Calculations on polar orthorhombic (Pca21) HfO2 with La on 12.5% of the cation sites, Si on 6.25% of the cation sites and compensating vacancies on 3.12% of the O sites (stress-free, one quasi-random Hf26La4Si2O62 cell, single domain, axis 1 the long one and 3 along the polarization as counted from fluorite) with DFT-PBEsol (remark: not checked against measurements) yield an elastic constant C44 of 43 GPa, an elastic constant C55 of 46 GPa and an elastic constant C66 of 81 GPa.

With DFT-r2SCAN, we obtain for polar orthorhombic (Pca21) Hf0.75Zr0.25O2 with Mg on 6.25% of the cation sites and compensating vacancies on 3.12% of the O sites (stress-free, one quasi-random Hf23Zr7Mg2O62 cell, single domain, axis 1 the long one and 3 along the polarization as counted from fluorite) (remark: not checked against measurements) an elastic constant C44 of 79 GPa, an elastic constant C55 of 78 GPa and an elastic constant C66 of 106 GPa.

Calculations on polar Pca2₁ ZrO2 with cation-site fractions of 3.12% Sr and 6.25% Nb (unstressed, one Zr29Nb2SrO64 special quasi-random structure, single-domain, long axis labelled 1, positive 3 along the polarization relative to the fluorite parent phase) with DFT-PBEsol (remark: not checked against measurements) yield an elastic constant C44 of 78 GPa, an elastic constant C55 of 80 GPa and an elastic constant C66 of 115 GPa.

Calculations on polar Pca2₁ ZrO2 with cation-site V and anion-site N fractions of 3.12% and 1.56% respectively (unstressed, one Zr31VO63N special quasi-random structure, single-domain, long axis labelled 1, positive 3 along the polarization relative to the fluorite parent phase) with r2SCAN+rVV10 (remark: not checked against measurements) yield an elastic constant C44 of 84 GPa, an elastic constant C55 of 81 GPa and an elastic constant C66 of 119 GPa.

Calculations on polar Pca2₁ HfO2 with cation-site fractions of 6.25% Ba and 12.5% Nb (unstressed, one Hf26Nb4Ba2O64 special quasi-random structure, single-domain, long axis labelled 1, positive 3 along the polarization relative to the fluorite parent phase) with DFT-PBEsol (remark: not checked against measurements) yield an elastic constant C44 of 83 GPa, an elastic constant C55 of 75 GPa and an elastic constant C66 of 105 GPa.

With DFT-PBEsol, we obtain for polar Pca2₁ Hf0.5Zr0.5O2 with cation-site fractions of 3.12% Sr and 6.25% Ta (unstressed, one Zr15Hf14Ta2SrO64 special quasi-random structure, single-domain, long axis labelled 1, positive 3 along the polarization relative to the fluorite parent phase) (remark: not checked against measurements) an elastic constant C44 of 83 GPa, an elastic constant C55 of 85 GPa and an elastic constant C66 of 122 GPa.

With DFT-r2SCAN, we obtain for Pca2₁ ZrO2 with 12.5% Sc on cation sites, compensated by vacancies on 3.12% of O sites ((001) film, 0% biaxial strain, Zr28Sc4O62 SQS cell, single domain, axis 1 = long axis, axis 3 ∥ P (fluorite reference)) (remark: not checked against measurements) an elastic constant C44 of 66 GPa, an elastic constant C55 of 55 GPa and an elastic constant C66 of 85 GPa.

With DFT-PBEsol, we obtain for polar Pca2₁ HfO2 with cation-site fractions of 3.12% Si and 3.12% Ce (unstressed, one Hf30SiCeO64 special quasi-random structure, single-domain, long axis labelled 1, positive 3 along the polarization relative to the fluorite parent phase) (remark: not checked against measurements) an elastic constant C44 of 83 GPa, an elastic constant C55 of 77 GPa and an elastic constant C66 of 117 GPa.